DFT results

1. gaseous NbO, name: niobium monoxide: PBE0-D3(BJ)//ωB97X-D3(BJ) (remark: not checked against measurements) vertical ionization energy 7.31 eV, vertical electron affinity 0.92 eV, adiabatic electron affinity 0.93 eV, anion vertical detachment energy 0.95 eV
2. gaseous MgCl(OSiMe3), name: chloro(trimethylsiloxo)magnesium: PBE0-D3(BJ)//ωB97X-D3(BJ) (remark: not checked against measurements) vertical ionization energy 9.48 eV, adiabatic ionization energy 8.80 eV, vertical electron affinity 0.43 eV, adiabatic electron affinity 0.98 eV, anion vertical detachment energy 1.89 eV